C11H5F4NO [P-1] / r2SCAN+rVV10 / stiffness coefficient c11: 28.9 GPa / stiffness coefficient c12: 13.9 GPa / stiffness coefficient c13: 10.3 GPa / stiffness coefficient c22: 35.3 GPa / stiffness coefficient c23: 19.3 GPa / stiffness coefficient c33: 20.8 GPa
NH4NaMnP2O7·3H2O [Cc] / r2SCAN+U / magnitude of e²qQ/h at the Mn site: 18.6 MHz / highest Mn NQR frequency: 5.01 MHz / EFG V_zz (N): 0.79 ×10²¹ V/m² / EFG asymmetry parameter η at the N site: 0.65 / magnitude of e²qQ/h at the N site: 0.388 MHz / highest N NQR frequency: 0.354 MHz
La2Cu5Al12 [R-3m] / r²SCAN / R(450 nm): 66 % / R(550 nm): 69 % / R(633 nm): 72 % / R(650 nm): 72 %
C8H8N2S [P-1] / r2SCAN+rVV10 / hole effective mass along a direction 21° from [10−1]: 2.2 m_0 / hole effective mass at 9° from the b axis: 6.8 m_0 / hole effective mass along a direction 18° from [1−11]: 15 m_0